Computed values

* CaAl2O4 in P21/m: r2SCAN (remark: without LO-TO splitting) ω_max(Γ) 756 cm^-1
* InAl4P3As2 in I-4m2: PBEsol bulk modulus B 77 GPa
* tetragonal GeNiRu in P4/nmm: r2SCAN net magnetic moment μ 0.55 μB/atom
* SrAuCuGe2 in I-4m2: HSE12 lowest Γ-point phonon frequency excluding acoustic modes (imaginary reported as negative) 43.34 cm^-1